| Compound | Case | Theory | Remark | Initial-state contribution to the O 1s binding energy shift from the average over O atoms in the defect-free film [eV] | Initial-state contribution to the O 1s binding energy shift, referenced to the same atom with no defect present [eV] |
|---|---|---|---|---|---|
| underdense amorphous InGaZnO₄ of density 5.53 g/cm³ | O atom (bonded to 1 In, 1 Ga and 1 Zn; to 1 In, 1 Ga and 2 Zn without the defect; 2.84 Å from the defect) at an O vacancy holding one H (charge +1; as H on metal; the missing O was bonded to 2 In and 1 Ga; nearest metals In at 2.0 Å, In at 2.2 Å, Ga at 2.9 Å, Ga at 3.1 Å and Zn at 3.2 Å) | DFT (r2SCAN) | not checked against measurements; a learned potential made the glass; without the cell's charged background, about 0.2 eV higher per unit of positive charge; with the core hole its sign may differ | 0.09 | -0.06 |